Calculated properties

wurtzite ZnO (P63mc), S on O's site next to a vacancy of O, charge +2, atom: Zn with 2 O at 1.87 Å and 1 S at 2.21 Å, 2.2 Å from the defect by r2SCAN → ground-state Bader charge of Zn 1.11 e, shift in the QTAIM atomic charge of Zn from its value in the defect-free crystal -0.16 e
bare a-InGaZnO₄ surface, surface Zn atom (bonded to 3 O, and to C and Zn of the adsorbate; 1.4 Å below the adsorbate-free surface's top heavy atom) beside intact adsorbed ZnEt2, coverage 0.86 per nm² by r2SCAN on r2SCAN+rVV10 geometries (remark: one small patch, and a learned potential made the glass; at best metastable, as a reacted form is lower) → ground-state Bader charge of Zn 1.19 e, final-state Bader charge of Zn, including the core-hole charge 1.74 e